formula & case & method & remark & ΔH_rxn(298 K) [eV] \\
\hline
reaction Ru(C6H6)(chd)(g) + Al(CH3)3(g) → RuAl(s) + chd(g) + 25/21 C6H6(g) + 3/14 H2(g) + 13/7 CH4(g) & chd: 1,3-cyclohexadiene & ωB97M-V with measured sublimation enthalpies and rev-vdW-DF2's formation energy of the solid & this method missed its lab check & -3.00 \\
reaction MoO2F2(g) + 2 H2(g) + 2/3 NH3(g) → Mo(s) + 1/3 N2(g) + 2 H2O(g) + 2 HF(g) & - & ωB97M(2) with measured sublimation enthalpies & the same calculation in ωB97M-V missed its lab check & 0.02 \\
reaction Ru(tmm)(CO)3(g) + 2 O3(g) → Ru(s) + 2 CO2(g) + 5 CO(g) + 3 H2(g) & tmm: trimethylenemethane & CCSD(T) with measured sublimation enthalpies & - & -12.91 \\
reaction 1/2 [RhCl3]2(g) + 3 SiH3Cl(g) → RhSi(s) + 2 SiHCl3(g) + 7/2 H2(g) & - & ωB97M(2) with measured sublimation enthalpies and rev-vdW-DF2's formation energy of the solid & the same calculation in ωB97M-V missed its lab check & -6.61 \\
reaction Ir(acac)3(g) + 9/2 Al(CH3)2Cl(g) → IrAl3(s) + 3/2 AlCl3(g) + 3 CH2CCHCCH(g) + 6 CO(g) + 27/2 H2(g) + 3 CH3(g) & acac: acetylacetonate & ωB97M(2) with measured sublimation enthalpies and rev-vdW-DF2's formation energy of the solid & the same calculation in ωB97M-V missed its lab check & 23.83 \\
reaction Ir(CH2CHCH2)3(g) + 21/2 H2(g) → Ir(s) + 9 CH4(g) & - & CCSD(T) with measured sublimation enthalpies & - & -9.43 \\
reaction Ni(acac)2(g) + Si2H6(g) → NiSi2(s) + 2 CH3C(O)CHCCH2(g) + 2 H2(g) + 2 H2O(g) & acac: acetylacetonate & CCSD(T) with measured sublimation enthalpies and rev-vdW-DF2's formation energy of the solid & - & 1.45 \\
conversion of RhH(PF3)4(g) + 2 H2O2(g) into elemental Rh(s) + 4 POF3(g) + 5/2 H2(g) & - & ωB97M-V with measured sublimation enthalpies & this method missed its lab check & -7.30 \\
reaction 2 Co(CO)3(NO)(g) + 9 AlH(CH3)2(g) → Co2Al9(s) + 2 HCN(g) + 8 CO(g) + 19/2 H2(g) + 14 CH3(g) & - & ωB97M-V with measured sublimation enthalpies and rev-vdW-DF2's formation energy of the solid & this method missed its lab check & 18.29 \\
the reaction Cu(P(CH3)3)(acac)(g) + 3 Al(CH3)3(g) → CuAl2(s) + Al(acac)(CH3)2(g) + P(CH3)3(g) + 7/3 CH3CCH(g) + 35/6 H2(g) & acac: acetylacetonate & ωB97M(2) with measured sublimation enthalpies and rev-vdW-DF2's formation energy of the solid & the same calculation in ωB97M-V missed its lab check & 3.72 \\
Ta(CH3O)5(g) + 3 Al(CH3)3(g) → Al3Ta(s) + 5 CO(g) + 3 H2(g) + 9 CH4(g) & - & CCSD(T) with measured sublimation enthalpies and rev-vdW-DF2's formation energy of the solid & - & 2.23 \\
reaction NbCp(CO)4(g) + Si2Cl6(g) + 23/6 H2(g) → NbSi2(s) + 5/3 CH3CCH(g) + 4 CO(g) + 6 HCl(g) & - & ωB97M-V with measured sublimation enthalpies and rev-vdW-DF2's formation energy of the solid & this method missed its lab check & 6.48 \\
the reaction 2 CoCp2(g) + 5/2 [Al(N(CH3)2)3]2(g) + 5/2 H2(g) → Co2Al5(s) + 15 CH3NCH2(g) + 10 C2H4(g) & - & ωB97M-V with measured sublimation enthalpies and rev-vdW-DF2's formation energy of the solid & this method missed its lab check & 21.58 \\
the reaction 3 Ni(CH2CHCH2)2(g) + H2(g) + SiH4(g) → Ni3Si(s) + 6 CH3CHCH2(g) & - & ωB97M(2) with measured sublimation enthalpies and rev-vdW-DF2's formation energy of the solid & the same calculation in ωB97M-V missed its lab check & -3.50 \\
the reaction TiF4(g) + 3/2 Si2Cl6(g) + 9/2 H2(g) → TiSi2(s) + SiF4(g) + 9 HCl(g) & - & ωB97M(2) with measured sublimation enthalpies and rev-vdW-DF2's formation energy of the solid & the same calculation in ωB97M-V missed its lab check & 4.57 \\
reaction Co(iPr-dad)2(g) + 37/2 AlH(CH3)2(g) → CoAl(s) + 35/2 AlH2(CH3)(g) + 21/2 CH3CCH(g) + 4 HCN(g) + 14 H2(g) & iPr-dad: 1,4-diisopropyl-1,4-diazabutadiene & ωB97M-V with measured sublimation enthalpies and rev-vdW-DF2's formation energy of the solid & this method missed its lab check & 37.41 \\